DFT results

Within DFT-PBEsol, a neutral Ag vacancy in Ba2AgB2O6 in C2/m (66-atom cell, from the pure elements) is found to have a formation energy of 0.64 eV.